Compound	Method	Remark	Result
P42/mnm IrO2(110) on Fm-3m NdTe(100)	r2SCAN+rVV10	-	separation work 3.35 J/m²; closest atomic contact across the interface 2.35 Å; Φ(IrO2) − Φ(NdTe) 2.95 eV
Fm-3m Ag(110) on Pm-3m CsBr(110), fit 2	r2SCAN+rVV10	this method failed a lab check: work of separation	separation work 0.443 J/m²